First-principles data

[GGA-PBEsol] (110)-oriented monoclinic Ca2Nb2O7 surface (C2/m), 5.5 Å thin film: E_vac − E_VBM = 6.90 eV
[r²SCAN] (10-10)-oriented hexagonal Cd3SSe2 surface (P6_3mc), 11.0 Å thin film: E_vac − E_VBM = 5.96 eV